Simulation summary

1. Br2 Sn1 (space group #164): r²SCAN+rVV10 K_0 16 GPa
2. Ni4 Pd1 Pt2 (space group #12): PET-OMat-S (machine-learned potential) K_0 202 GPa
3. GaAl2Sb3 (space group P3m1): r²SCAN K_0 55 GPa
4. Ir2 Sc4 Zn1 (space group #166): PET-OMat-S (machine-learned potential) K_0 106 GPa